bond breaking in a free NCl molecule to give neutral N and Cl atoms by CCSD(T)//ωB97X-D3(BJ) (remark: not checked against measurements) → bond dissociation energy (BDE) at 0 K 2.62 eV
α-quartz SiO2(0001) with 9.7 F per nm², etch step (*O)2SiF2 + CF2(g) → (*O)SiF2-CF2-*O (CF2 inserting into the Si-O back bond), 1.44 nm² cell by HSE06-D3(BJ)//r²SCAN+rVV10 with a CCSD(T) cluster correction (remark: not checked against measurements) → reactant adsorption energy (negative if bound) -0.18 eV, reaction energy from separated reactants to product -0.24 eV
m-ZrO2(-111) hydroxylated with 4.5 bridging OH nm⁻², reaction O-H* + Ru(EtCp)2 → O-Ru(EtCp)* + EtCpH (Ru(EtCp)2 = bis(ethylcyclopentadienyl)ruthenium) at a full inhibitor layer of bis(dimethylamino)dimethylsilane (bound by SiMe2(NMe2)2 + H* → SiC4H12N* + C2H7N; 2.3 per nm²), less one molecule per cell,, supercell area of 1.33 nm² by ωB97M-V//r²SCAN+rVV10 (remark: not checked against measurements) → energy of the transition state with respect to the separated reactants 1.75 eV, reaction barrier from the adsorbed state 3.09 eV, shift of the transition-state energy by the inhibitor, inhibited less uninhibited surface, each at its best site 0.74 eV, E(adsorbed products) − E(separated reactants) 0.85 eV, overall energy change of reaction from isolated reactants to isolated products 1.05 eV
reaction 2 RuCl4(g) + 14 SiH3Cl(g) → Ru2Si3(s) + 11 SiCl2(g) + 21 H2(g) by optB88-vdW//rev-vdW-DF2 (remark: this method missed its lab check, putting depositions too far uphill) → electronic energy change of the reaction, ΔE 1.86 eV, Gibbs free energy change at 200 °C for gaseous reactants and products each at 1 bar -8.51 eV, Gibbs free energy change at 300 °C for gaseous reactants and products each at 1 bar -10.43 eV, Gibbs free energy change at 400 °C for gaseous reactants and products each at 1 bar -12.36 eV
Cl adatom overlayer on Cu(111), A = 0.9 nm² by RPBE//rev-vdW-DF2 → average formation energy per adsorbate at a coverage of 8.9 nm⁻², relative to gas-phase Cl2 -1.25 eV, average formation energy per adsorbate at a coverage of 10.0 nm⁻², relative to gas-phase Cl2 -1.07 eV, average formation energy per adsorbate at a coverage of 12.2 nm⁻², relative to gas-phase Cl2 -0.42 eV
the gas-phase dissociative ionization e⁻ + PbH4 → PbH3⁺ + H + 2 e⁻ by PBE0-D3(BJ)//ωB97X-D3(BJ) (remark: not checked against measurements) → 0 K thermochemical threshold energy 10.22 eV
antipolar orthorhombic (Pbca) HfO2 with Sr on 3.12% of the cation sites and compensating vacancies on 1.56% of the O sites, clamped to the polar phase's (111) plane at -1% biaxial strain, in its own lowest orientation, one quasi-random Hf31SrO63 cell by r²SCAN+rVV10 (remark: not checked against measurements) → energy above the polar Pca2_1 film -23.0 meV per formula unit
N dopant at the O site of amorphous In-Ga-O with cation ratio In:Ga = 2:1, arithmetic mean of 5 sites, each with 2 In and 1 Ga adjacent to the replaced O atom by HSE06 hybrid DFT (remark: a learned potential made the glass; not checked against measurements, and a related check on crystals missed) → trap level Et − Ev (+/-) 1.98 eV
hydroxylated monoclinic HfO2(-111) (2.3 terminal OH and 2.3 bridging OH per nm²) with adsorbed H2O2, intact molecule, surface coverage 0.76 nm^-2 by r²SCAN+rVV10 → shortest adsorbate–surface O–Hf distance 2.30 Å, shortest H-bond donated by the adsorbate (O–H···O, H···acceptor distance) 1.57 Å, largest adsorption-induced change in O-H bond length 0.057 Å, largest change in O-O bond length on adsorption -0.001 Å
clean ruthenium (0001) surface, reaction [C4H9S]* + Ru(C6H6)(chd) → [C4H9S]Ru(C6H6)* + chd (Ru(C6H6)(chd) = (benzene)(1,3-cyclohexadiene)ruthenium) at a full inhibitor layer of butanethiol (bound by BuSH → C4H9S* + ½ H2; 5.7 per nm²), less one molecule per cell,, surface cell area 1.57 nm², p = 10 Pa by transition-state theory on rev-vdW-DF2//r²SCAN+rVV10 (remark: not checked against measurements; from a constrained structure, not a true saddle; with estimated vibrations) → log10 of the surface reaction rate constant relative to the adsorbed state, k in s⁻¹, T = 250 °C -24.9
reaction Al(C2H5)(acac)* → Al(acac)* + C2H5* on Al/Rh-terminated RhAl(110), acac: acetylacetonate by r²SCAN+rVV10//rev-vdW-DF2 (remark: this method puts whole depositions too far uphill) → reaction energy with each species adsorbed separately 0.38 eV
clean TiN(100), reaction SiMe3(NEt2) → C7H18NSi* + H* (by C-H scission, with the H going to the surface's N; SiMe3(NEt2) = (diethylamino)trimethylsilane), supercell area of 1.16 nm² by r²SCAN+rVV10 → d_H-N (new bond, product state) 1.03 Å
amorphous InGaZnO4 of low density (4.75 g/cm³), O atom (bonded to 1 In, 1 Ga and 1 Zn; 2.16 Å from the defect) at interstitial H (charge +1; as a hydroxyl; nearest metals Ga at 2.4 Å, Zn at 2.5 Å, Zn at 2.7 Å, Zn at 2.7 Å and Zn at 3.2 Å) by LAK on r²SCAN geometries (remark: such values missed their lab check; a learned potential made the glass; the sign means little, as η is near 1) → ¹⁷O quadrupole coupling C_Q (eQV_zz/h) -2.75 MHz
electron-induced heterolytic dissociation Ni(CO)2 → Ni(CO)⁻ + CO⁺ in the gas phase by r²SCAN-D4//ωB97X-D3(BJ) (remark: not checked against measurements) → 0 K thermochemical threshold energy 15.27 eV
amorphous Si3N4 surface with 4.3 NH2 nm⁻² and 4.3 NH nm⁻², reaction N-H* + Hf(NMe2)4 → N-Hf(NMe2)3* + HNMe2 (Hf(NMe2)4 = tetrakis(dimethylamido)hafnium) at a full inhibitor layer of dichlorodimethylsilane (bound by SiMe2Cl2 + H* → SiC2H6Cl* + HCl; 2.6 per nm²), less one molecule per cell,, supercell area of 1.16 nm² by r²SCAN+rVV10 (remark: not checked against measurements; its edge-sharing tetrahedra may be unusually reactive; one patch of a glass that a learned potential made; the slab has a lower form) → energy of the transition state with respect to the separated reactants 0.03 eV, reaction barrier from the adsorbed state 0.92 eV, shift of the transition-state energy by the inhibitor, inhibited less uninhibited surface, each at its best site 0.94 eV, E(adsorbed products) − E(separated reactants) -1.02 eV, overall energy change of reaction from isolated reactants to isolated products -0.63 eV
one hydrogen atom introduced into the amorphous W2N structure, energetically preferred site at half saturation, equilibrated with an ideal H2 gas reservoir, averaged over cells by PBEsol on rescaled r²SCAN geometries (remark: not checked against measurements; the glass itself settled at a site, which makes this unsure; a learned potential made the glass) → log10 of the gas pressure in bar at 25 °C -7.7, log10 of the gas pressure in bar at 100 °C -4.8, log10 of the gas pressure in bar at 400 °C 0.5